Relaxed structures from a DFT study of As on Ga's site at the P core of the perfect 60° dislocation in GaP (F-43m)

They can include metastable forms and reference structures, such as a clean host or a free molecule. Learned potentials proposed many of the starting structures, and made any amorphous part.

Carriers that the clean core traps (288 Ga and 288 P atoms, charge +2), relaxed in r2SCAN:
576
Lattice="18.2202 -18.9769 -0.8794 21.7806 18.9769 0.4988 0 0 15.4207" pbc="T T T"
P 23.85 -0.415 -0.224
P 22.117 -3.563 -0.002
Ga 17.617 -2.761 -0.023
Ga 24.337 -2.758 0.004
P 20.066 -6.719 0.14
Ga 22.286 -5.933 0.122
P 15.46 -3.6 0.061
P 19.851 -16.208 0.192
Ga 15.502 -15.419 0.244
Ga 22.138 -15.409 0.191
P 22.298 -13.037 0.218
Ga 24.571 -12.276 0.236
Ga 17.866 -12.249 0.243
P 17.906 -9.886 0.243
P 24.622 -9.879 0.213
Ga 20.123 -9.088 0.201
P 26.88 -6.65 0.189
Ga 15.636 -5.95 0.196
P 29.165 -3.296 0.176
P 10.667 -0.665 0.237
P 15.651 -13.059 0.302
Ga 26.877 -9.073 0.253
Ga 29.134 -5.76 0.254
Ga 13.528 -9.123 0.354
P 13.47 -6.794 0.352
Ga 11.187 -2.931 0.369
P 11.33 -9.898 0.482
Ga 31.622 -2.636 0.47
Ga 9.109 -6.133 0.586
P 38.892 -0.419 0.636
P 6.885 -6.784 0.693
P 9.095 -3.844 0.712
P 32.249 -0.314 0.707
Ga 34.56 0.423 0.666
Ga 4.983 -2.746 0.845
P 35.061 2.757 0.805
Ga 33.121 6.766 0.923
P 5.516 -0.426 1.035
Ga 7.855 0.31 1.048
Ga 1.17 0.423 1.01
Ga 30.907 3.81 0.965
P 30.896 6.105 1.024
P 8.486 2.635 1.109
P 28.749 3.003 1.121
Ga 28.669 9.878 1.123
Ga 10.909 3.328 1.236
P 10.88 5.779 1.214
Ga 26.5 6.805 1.199
P 13.133 9.086 1.234
P 26.463 9.13 1.218
P 24.338 5.949 1.31
Ga 13.126 6.662 1.284
P 19.875 9.08 1.332
Ga 15.389 9.877 1.305
Ga 22.091 9.885 1.308
P 22.149 12.247 1.337
P 15.452 12.269 1.311
Ga 24.363 13.066 1.297
P 15.623 2.732 1.414
Ga 17.84 3.546 1.443
Ga 24.467 3.598 1.369
P 17.695 5.916 1.362
Ga 19.913 6.713 1.359
Ga 17.723 13.035 1.352
P 17.919 15.404 1.414
P 24.537 15.423 1.379
Ga 20.204 16.214 1.421
P 13.862 -0.5 1.5
P 22.315 2.751 1.457
Ga 16.018 0.379 1.594
P 20.525 -0.42 1.679
P 27.161 -0.341 1.704
Ga 22.698 0.404 1.664
P 18.751 -3.568 1.927
Ga 20.945 -2.768 1.896
P 25.572 -3.513 1.975
Ga 14.345 -2.799 1.969
Ga 27.829 -2.658 2.031
Ga 29.073 0.867 1.963
Ga 18.784 -15.405 2.126
Ga 21.193 -12.244 2.145
P 21.243 -9.872 2.132
Ga 23.484 -9.089 2.13
P 16.744 -6.738 2.125
P 23.447 -6.706 2.066
Ga 18.937 -5.931 2.059
Ga 25.685 -5.898 2.093
P 16.539 -16.232 2.161
P 18.952 -13.04 2.165
Ga 14.599 -12.242 2.242
P 27.997 -9.915 2.2
Ga 16.81 -9.093 2.175
P 30.267 -6.616 2.212
P 14.615 -9.901 2.269
Ga 12.375 -6.035 2.294
P 12.253 -3.716 2.278
Ga 10.229 -9.162 2.431
Ga 32.556 -5.886 2.353
P 32.715 -3.498 2.405
P 10.203 -6.856 2.489
Ga 35.062 -2.754 2.466
Ga 5.845 -5.969 2.643
P 35.573 -0.417 2.584
Ga 37.859 0.402 2.572
Ga 8.142 -2.967 2.675
Ga 31.363 0.689 2.676
P 5.933 -3.631 2.751
Ga 34.1 3.642 2.75
P 34.176 5.97 2.831
P 2.206 -0.397 2.933
P 31.899 2.962 2.863
P 8.754 -0.701 3
Ga 4.494 0.418 2.96
P 5.008 2.754 2.997
Ga 7.359 3.48 3.03
Ga 29.805 6.835 2.974
P 29.774 9.143 3.03
Ga 27.653 3.76 3.07
P 7.464 5.876 3.051
P 27.609 6.071 3.111
Ga 9.749 6.63 3.122
Ga 12.009 9.926 3.142
P 12.172 2.622 3.202
P 14.304 5.891 3.235
Ga 23.23 6.737 3.241
P 16.52 9.081 3.241
P 23.186 9.092 3.228
Ga 25.379 9.91 3.16
P 25.415 12.252 3.21
Ga 12.632 0.265 3.322
P 25.573 2.802 3.303
Ga 14.411 3.504 3.302
P 21.039 5.922 3.291
Ga 16.543 6.699 3.276
Ga 18.76 9.868 3.26
P 18.826 12.24 3.278
Ga 21.066 13.043 3.273
P 21.264 15.407 3.34
Ga 23.509 16.241 3.319
P 19.002 2.75 3.394
Ga 21.191 3.56 3.37
P 17.191 -0.421 3.567
P 23.85 -0.415 3.631
Ga 19.371 0.397 3.569
Ga 25.983 0.477 3.587
Ga 17.617 -2.761 3.832
P 15.461 -3.6 3.916
P 22.117 -3.563 3.853
Ga 24.337 -2.758 3.859
P 19.851 -16.208 4.047
Ga 22.138 -15.409 4.046
P 20.066 -6.719 3.995
P 26.88 -6.65 4.045
Ga 22.286 -5.933 3.978
P 29.166 -3.296 4.031
Ga 15.502 -15.419 4.099
P 22.298 -13.037 4.073
Ga 24.571 -12.276 4.091
Ga 17.866 -12.249 4.099
P 17.906 -9.886 4.099
P 24.622 -9.879 4.068
Ga 20.123 -9.088 4.056
Ga 26.877 -9.073 4.108
Ga 15.636 -5.95 4.051
Ga 29.134 -5.76 4.11
P 10.666 -0.665 4.089
P 15.651 -13.059 4.157
Ga 13.528 -9.123 4.209
P 13.47 -6.794 4.207
Ga 11.186 -2.932 4.224
P 11.33 -9.898 4.337
Ga 31.622 -2.637 4.326
Ga 9.108 -6.132 4.441
P 6.885 -6.784 4.549
P 38.893 -0.419 4.491
Ga 34.559 0.423 4.522
P 9.095 -3.844 4.567
P 32.248 -0.314 4.562
Ga 4.982 -2.746 4.701
P 35.061 2.757 4.66
Ga 30.907 3.81 4.82
Ga 33.121 6.766 4.778
P 5.517 -0.426 4.89
Ga 7.856 0.309 4.903
Ga 1.171 0.423 4.865
P 30.896 6.105 4.879
P 8.486 2.635 4.964
P 28.749 3.003 4.977
Ga 28.669 9.878 4.979
Ga 10.909 3.328 5.091
P 10.88 5.779 5.07
Ga 13.126 6.662 5.14
Ga 26.5 6.805 5.054
P 13.133 9.086 5.089
P 26.463 9.131 5.073
Ga 24.467 3.599 5.225
P 17.695 5.916 5.217
P 24.338 5.949 5.165
Ga 19.913 6.713 5.214
P 19.875 9.08 5.187
Ga 15.389 9.877 5.16
Ga 22.091 9.885 5.163
P 22.148 12.247 5.192
P 15.452 12.269 5.166
Ga 17.723 13.035 5.208
Ga 24.363 13.066 5.153
P 24.537 15.423 5.234
P 15.623 2.733 5.269
P 22.316 2.751 5.312
Ga 17.84 3.547 5.298
P 17.919 15.404 5.269
Ga 20.204 16.214 5.276
P 13.862 -0.501 5.355
Ga 16.017 0.379 5.449
P 20.525 -0.42 5.534
Ga 22.698 0.404 5.519
P 27.161 -0.34 5.559
P 18.751 -3.568 5.783
P 25.572 -3.513 5.83
Ga 14.345 -2.799 5.824
Ga 20.945 -2.768 5.751
Ga 29.072 0.868 5.82
P 23.447 -6.706 5.921
Ga 18.937 -5.931 5.914
Ga 25.685 -5.898 5.948
Ga 27.829 -2.658 5.886
P 16.539 -16.232 6.016
Ga 18.784 -15.405 5.981
P 18.952 -13.04 6.02
Ga 21.193 -12.244 6.001
P 21.243 -9.872 5.987
Ga 16.81 -9.093 6.03
Ga 23.484 -9.089 5.985
P 16.744 -6.738 5.98
Ga 14.599 -12.242 6.097
P 14.615 -9.901 6.124
P 27.997 -9.915 6.055
P 30.267 -6.616 6.067
Ga 12.375 -6.035 6.149
P 12.253 -3.715 6.134
Ga 32.556 -5.886 6.208
Ga 10.229 -9.161 6.286
P 10.203 -6.855 6.344
P 32.715 -3.498 6.26
Ga 35.062 -2.754 6.321
P 35.573 -0.417 6.439
Ga 37.859 0.402 6.427
Ga 5.845 -5.969 6.499
Ga 8.142 -2.967 6.53
Ga 31.363 0.689 6.532
P 5.933 -3.631 6.606
Ga 34.1 3.642 6.606
P 31.899 2.962 6.718
P 34.176 5.97 6.686
P 2.206 -0.397 6.788
Ga 4.494 0.417 6.816
Ga 29.805 6.835 6.829
P 8.753 -0.701 6.856
P 5.008 2.754 6.852
Ga 7.359 3.48 6.886
Ga 27.653 3.761 6.925
P 7.464 5.875 6.906
P 29.774 9.143 6.885
P 27.609 6.072 6.966
Ga 9.749 6.63 6.977
Ga 12.009 9.926 6.997
Ga 25.379 9.91 7.016
P 12.172 2.622 7.057
P 14.304 5.891 7.09
P 21.039 5.922 7.146
Ga 16.543 6.699 7.132
Ga 23.23 6.737 7.097
P 16.52 9.081 7.096
P 23.186 9.092 7.083
Ga 18.76 9.868 7.115
P 18.826 12.24 7.133
P 25.415 12.252 7.065
Ga 21.066 13.043 7.129
Ga 12.631 0.264 7.177
P 19.002 2.75 7.249
P 25.573 2.802 7.158
Ga 14.411 3.504 7.157
Ga 21.191 3.56 7.225
P 21.264 15.407 7.195
Ga 23.509 16.241 7.175
P 17.191 -0.421 7.422
Ga 19.371 0.397 7.424
Ga 25.983 0.477 7.442
P 23.85 -0.415 7.486
P 22.117 -3.563 7.708
Ga 17.617 -2.761 7.688
Ga 24.337 -2.758 7.715
Ga 22.286 -5.933 7.833
P 15.461 -3.6 7.771
P 19.851 -16.208 7.902
Ga 22.138 -15.409 7.901
P 22.298 -13.037 7.929
Ga 24.571 -12.276 7.946
P 24.622 -9.879 7.923
Ga 20.123 -9.088 7.911
P 20.066 -6.719 7.851
P 26.88 -6.65 7.9
Ga 15.636 -5.95 7.906
P 29.166 -3.296 7.886
P 10.665 -0.665 7.946
Ga 15.502 -15.419 7.954
P 15.651 -13.059 8.012
Ga 17.866 -12.249 7.954
P 17.906 -9.886 7.954
Ga 26.877 -9.073 7.964
Ga 29.134 -5.76 7.965
Ga 13.528 -9.123 8.064
P 13.47 -6.794 8.063
Ga 11.186 -2.931 8.08
P 11.33 -9.898 8.192
Ga 31.622 -2.637 8.181
Ga 9.108 -6.132 8.296
P 38.892 -0.419 8.347
P 6.885 -6.784 8.404
P 9.095 -3.843 8.422
P 32.249 -0.314 8.417
Ga 34.56 0.423 8.377
P 35.061 2.757 8.516
Ga 4.982 -2.746 8.556
Ga 33.121 6.766 8.633
P 5.516 -0.426 8.746
Ga 1.17 0.423 8.72
Ga 30.907 3.81 8.675
P 30.896 6.105 8.734
Ga 7.856 0.309 8.758
P 8.486 2.635 8.82
P 28.749 3.004 8.832
Ga 28.669 9.878 8.834
Ga 10.909 3.328 8.946
P 10.88 5.779 8.925
Ga 26.5 6.805 8.91
P 13.133 9.086 8.945
P 26.463 9.131 8.928
P 24.338 5.949 9.021
Ga 13.126 6.662 8.995
P 19.875 9.08 9.043
Ga 15.389 9.877 9.015
Ga 22.091 9.885 9.018
P 22.148 12.247 9.047
P 15.452 12.27 9.021
Ga 24.363 13.066 9.008
P 15.623 2.732 9.124
Ga 24.467 3.598 9.08
P 17.695 5.916 9.072
Ga 19.913 6.713 9.069
Ga 17.723 13.035 9.063
P 17.919 15.404 9.124
P 24.537 15.423 9.089
Ga 20.204 16.214 9.131
P 13.862 -0.501 9.21
P 22.315 2.751 9.167
Ga 17.84 3.547 9.153
Ga 16.017 0.378 9.304
P 20.525 -0.42 9.389
P 27.161 -0.341 9.414
Ga 22.698 0.404 9.375
P 18.751 -3.568 9.638
Ga 20.945 -2.768 9.606
P 25.572 -3.513 9.686
Ga 14.345 -2.799 9.678
Ga 27.829 -2.658 9.741
Ga 29.073 0.867 9.673
Ga 18.784 -15.405 9.836
P 21.243 -9.872 9.842
Ga 23.484 -9.089 9.84
P 16.744 -6.738 9.835
P 23.447 -6.706 9.776
Ga 18.937 -5.93 9.769
Ga 25.685 -5.898 9.803
P 16.539 -16.232 9.871
P 18.952 -13.04 9.876
Ga 21.193 -12.244 9.856
P 27.997 -9.915 9.91
Ga 16.81 -9.093 9.885
P 30.267 -6.616 9.923
Ga 14.599 -12.242 9.952
P 14.615 -9.901 9.979
Ga 12.375 -6.035 10.004
P 12.253 -3.715 9.989
Ga 10.229 -9.161 10.141
Ga 32.556 -5.886 10.063
P 32.715 -3.498 10.116
P 10.203 -6.855 10.199
Ga 35.062 -2.754 10.176
P 35.573 -0.417 10.294
Ga 37.859 0.402 10.282
Ga 5.845 -5.969 10.354
Ga 8.143 -2.966 10.385
Ga 31.363 0.689 10.386
P 5.934 -3.631 10.461
Ga 34.1 3.642 10.461
P 34.176 5.97 10.541
P 2.205 -0.397 10.643
P 31.898 2.962 10.574
P 8.756 -0.701 10.711
Ga 4.493 0.417 10.671
P 5.008 2.754 10.707
Ga 7.359 3.48 10.741
Ga 29.805 6.835 10.684
P 29.774 9.143 10.74
Ga 27.653 3.761 10.78
P 7.464 5.875 10.761
P 27.609 6.071 10.821
Ga 9.749 6.63 10.832
P 12.172 2.621 10.912
P 14.304 5.891 10.945
P 23.186 9.092 10.939
Ga 12.008 9.926 10.852
Ga 25.379 9.91 10.871
P 25.415 12.252 10.92
Ga 12.631 0.262 11.032
P 25.573 2.802 11.013
Ga 14.411 3.504 11.012
P 21.039 5.922 11.001
Ga 16.543 6.699 10.987
Ga 23.23 6.737 10.952
P 16.52 9.081 10.952
Ga 18.76 9.868 10.97
P 18.826 12.24 10.988
Ga 21.066 13.043 10.984
Ga 23.509 16.241 11.03
P 19.002 2.75 11.104
Ga 21.191 3.56 11.08
P 21.264 15.407 11.05
P 17.191 -0.421 11.277
P 23.85 -0.415 11.341
Ga 19.37 0.397 11.279
Ga 25.983 0.477 11.297
Ga 17.617 -2.761 11.543
P 15.461 -3.6 11.626
P 22.117 -3.563 11.563
Ga 24.337 -2.758 11.57
P 20.066 -6.719 11.706
Ga 22.286 -5.933 11.688
P 29.166 -3.295 11.741
P 19.851 -16.208 11.757
Ga 15.502 -15.419 11.81
Ga 22.138 -15.409 11.756
P 22.298 -13.037 11.784
Ga 24.571 -12.276 11.801
Ga 17.866 -12.249 11.809
P 17.906 -9.886 11.809
P 24.622 -9.879 11.778
Ga 20.123 -9.088 11.767
Ga 26.877 -9.073 11.819
P 26.88 -6.65 11.755
Ga 15.636 -5.95 11.762
Ga 29.133 -5.76 11.82
P 10.666 -0.664 11.805
P 15.651 -13.059 11.868
Ga 13.528 -9.123 11.919
P 13.47 -6.794 11.918
Ga 11.187 -2.93 11.935
P 11.33 -9.898 12.047
Ga 31.622 -2.637 12.036
Ga 9.108 -6.132 12.152
P 38.892 -0.419 12.202
Ga 34.559 0.423 12.232
P 6.885 -6.784 12.259
P 9.096 -3.843 12.277
P 32.248 -0.314 12.273
Ga 4.983 -2.746 12.411
P 35.061 2.757 12.371
Ga 30.907 3.81 12.53
Ga 33.121 6.766 12.488
P 5.517 -0.426 12.601
Ga 7.856 0.309 12.613
Ga 1.17 0.423 12.576
P 30.896 6.105 12.589
P 8.486 2.634 12.675
P 28.749 3.003 12.687
Ga 28.669 9.878 12.689
Ga 10.909 3.328 12.801
P 10.88 5.779 12.78
Ga 13.125 6.662 12.85
Ga 26.5 6.806 12.765
P 13.133 9.086 12.8
P 26.463 9.131 12.783
Ga 24.467 3.598 12.935
P 17.695 5.916 12.928
P 24.338 5.949 12.876
Ga 19.913 6.713 12.924
P 19.875 9.08 12.898
Ga 15.389 9.877 12.871
Ga 22.091 9.885 12.873
P 22.149 12.247 12.903
P 15.452 12.269 12.876
Ga 17.723 13.035 12.918
Ga 24.363 13.066 12.863
P 24.537 15.423 12.945
P 15.623 2.732 12.979
P 22.315 2.751 13.022
Ga 17.84 3.546 13.008
P 17.919 15.404 12.979
Ga 20.204 16.214 12.986
P 13.862 -0.501 13.066
P 20.525 -0.42 13.244
Ga 16.017 0.378 13.159
Ga 22.698 0.404 13.23
P 27.161 -0.34 13.269
P 18.751 -3.568 13.493
P 25.572 -3.513 13.541
Ga 14.345 -2.799 13.534
Ga 20.945 -2.768 13.461
Ga 29.072 0.868 13.531
P 23.447 -6.706 13.632
Ga 18.937 -5.93 13.624
Ga 27.829 -2.657 13.597
P 16.539 -16.232 13.726
Ga 18.784 -15.405 13.691
P 18.952 -13.04 13.731
Ga 21.193 -12.244 13.711
P 21.243 -9.872 13.697
Ga 16.81 -9.093 13.74
Ga 23.484 -9.089 13.696
P 16.744 -6.738 13.691
Ga 25.685 -5.898 13.658
Ga 14.599 -12.242 13.807
P 14.615 -9.902 13.834
P 27.997 -9.915 13.765
P 30.267 -6.616 13.778
P 12.253 -3.716 13.844
Ga 12.375 -6.035 13.859
Ga 32.556 -5.886 13.918
Ga 10.229 -9.161 13.996
P 32.715 -3.498 13.971
Ga 35.062 -2.754 14.032
P 10.203 -6.856 14.054
P 35.573 -0.417 14.149
Ga 37.859 0.402 14.137
Ga 5.845 -5.969 14.209
Ga 8.143 -2.966 14.241
Ga 31.363 0.689 14.243
P 5.934 -3.631 14.316
Ga 34.1 3.642 14.316
P 31.898 2.962 14.429
P 34.176 5.97 14.397
P 2.205 -0.397 14.498
Ga 4.493 0.418 14.526
Ga 29.805 6.835 14.539
P 8.756 -0.701 14.567
P 5.008 2.754 14.562
Ga 7.359 3.48 14.596
Ga 27.653 3.761 14.635
P 7.464 5.875 14.616
P 29.774 9.143 14.596
P 27.609 6.072 14.676
Ga 9.749 6.63 14.687
Ga 12.008 9.926 14.707
Ga 25.379 9.91 14.726
P 12.172 2.622 14.768
P 14.304 5.891 14.8
Ga 16.543 6.699 14.842
Ga 23.23 6.737 14.807
P 16.52 9.081 14.807
P 23.186 9.092 14.794
Ga 18.76 9.868 14.825
P 18.826 12.24 14.843
P 25.415 12.252 14.776
Ga 21.066 13.043 14.839
Ga 12.632 0.264 14.888
P 25.573 2.802 14.868
Ga 14.411 3.504 14.868
Ga 21.191 3.56 14.935
P 21.038 5.922 14.856
P 21.264 15.407 14.905
Ga 23.509 16.241 14.885
P 19.002 2.75 14.959
P 17.191 -0.421 15.132
Ga 19.371 0.397 15.134
Ga 25.983 0.477 15.152
